HSE06 run on triclinic In2PAs in P1, P_As^{×} defect (site 2 of 2), 32-atom simulation cell finished: calculated widest gap near the Fermi level = 0.861 eV, calculated gap between filled and empty levels = 0.861 eV